Computed values

## amorphous phase of In-Ga-Zn-O with 1:2:1 cation stoichiometry, Ga atom (bonded to 4 O at 1.84 to 1.85 Å), defect-free, melt-quenched sample 1
LAK on r2SCAN geometries results
remark: such values missed their lab check; a learned potential made the glass
quadrupole interaction constant C_Q of the ⁷¹Ga nucleus: 10.8 MHz

## gas-phase reaction InMe3(NH2Me) → InMe3 + MeNH2
a collision-limit estimate on r2SCAN-D4//PBE0-D3(BJ) results
remark: not checked against measurements
log10 k_∞ (s⁻¹), upper bound, 200 °C: 9.9
log10 k_∞ (s⁻¹), upper bound, 300 °C: 11.3
log10 k_∞ (s⁻¹), upper bound, 400 °C: 12.2

## an adlayer of acac on Si-terminated CoSi2(111), 1.12 nm² cell, acac: acetylacetonate
rev-vdW-DF2 results
remark: not checked against measurements; the surface itself rearranges; the thin slab's top layer has slid
average formation energy ΔE_form per adsorbed species at 4.5 adsorbates/nm², with gaseous CH4, H2O and H2 as references: 4.82 eV
average formation energy ΔE_form per adsorbed species at 5.4 adsorbates/nm², with gaseous CH4, H2O and H2 as references: 5.12 eV

## hydrolytic cleavage of the silicon–oxygen bond of the low-k organosilicate model compound Si(CH3)2(OH)-OSi(OH)3 by H3O⁺ in aqueous acid, explicit solvation by 3 further H2O, 1 mol dm⁻³ etchant, by an associative mechanism
B3LYP-D4/C-PCM results
remark: this method missed its lab check; probably too high, as the hydronium must stay beside the bond
Gibbs energy change at 25 °C on going from the structure at the foot of the ωB97M-V barrier to the one at its top: 104.1 kJ mol⁻¹

## gas-phase dissociation GeMe2F → GeMeF + CH3
CCSD(T)//ωB97X-D3(BJ) results
remark: not checked against measurements
bond dissociation energy at 0 K: 1.62 eV

## CpH adsorbed on Si/Ti-terminated Ti5Si3(0001)
r2SCAN+rVV10//rev-vdW-DF2 results
remark: the same calculation in rev-vdW-DF2 missed its lab check; run without spin, with rev-vdW-DF2's change with spin added; the program warned about an electronic state
binding energy to the surface (negative if bound): -2.37 eV
E_f (vs. CH4(g), H2(g)): 4.39 eV

## amorphous Ta2O5 with 4.7 OH/nm², reaction O-H* + AlEt3 → O-AlEt2* + C2H6 (first ligand exchange), 1.27 nm² surface cell
ωB97M-V//r2SCAN+rVV10 results
remark: not checked against measurements; one patch of a glass that a learned potential made
energy of adsorption before reaction, with negative values for bound states: -2.04 eV
reaction energy from separated reactants to separated products: -3.34 eV
energy change from the separated reactants to the separated products, at the energetically preferred site found: -3.59 eV
reaction energy ΔE, separated reactants → adsorbed products (before desorption): -2.75 eV

## c-elemental silicon, C_{i}–F_{i}, charge 0, spin 1/2, about Cs symmetry, nucleus: Si with 4 Si at 2.32 to 2.36 Å, 3.29 Å from the atom with the most spin, mean of 2 alike
r2SCAN on HSE06 geometries results
remark: sensitive to the k-mesh; the isotropic part lacks core polarization
Fermi-contact hyperfine coupling a for silicon-29: -31.9 MHz
anisotropic part b of the silicon-29 hyperfine interaction (where A∥ = a + 2b): -4.57 MHz